PBEsol ΔSCF on r2SCAN+rVV10 geometries predicts that a surface Hf atom (bonded to 5 O and H, and to Si of the adsorbate; 0.9 Å below the adsorbate-free surface's top heavy atom) beside intact adsorbed SiHMe3 on bare monoclinic HfO2(001) (coverage 0.95 per nm²) (remark: its lab check passed, but had no case like this; the surface is metastable, as it has a lower form; at best metastable, as a reacted form is lower; less sure for a transition metal in a compound) has a ΔE_B(Hf 4f7/2) relative to the substrate line of 0.00 eV.